DFT results

monoclinic hafnium dioxide, nitrogen-tantalum pair (N_i–Ta_Hf), charge +1, spin 1/2, about C1 symmetry, nucleus: Hf with 6 O at 2.03 to 2.24 Å and 1 N at 2.20 Å, 2.2 Å from the atom with the most spin by DD-PBE0 on HSE06 geometries (remark: this charge is never the stable one) → net spin on the atom (in its Voronoi cell) 0.002 electrons